Calculated properties

| crystal | system | theory | remark | result |
|---|---|---|---|---|
| gaseous NiCpH | name: (cyclopentadienyl)hydridonickel | B2GP-PLYP-D3(BJ)//ωB97X-D3(BJ) | the singlet is spin-contaminated, so the true gap is probably about twice this | singlet–triplet electronic energy gap (ES − ET) 0.43 eV |
| a-InGaZnO (In:Ga:Zn = 2:3:1) | O atom (bonded to 2 Ga and 1 Zn; to 1 In, 2 Ga and 1 Zn without the defect; 1.92 Å from the defect) at an O vacancy (charge 0; the missing O was bonded to 1 In and 3 Ga; nearest metals In at 1.8 Å, Ga at 2.0 Å, Ga at 2.3 Å, Ga at 2.3 Å and Zn at 3.5 Å) | HSE06 on r2SCAN geometries | such values missed their lab check; a learned potential made the glass | ¹⁷O quadrupolar coupling constant C_Q 5.23 MHz |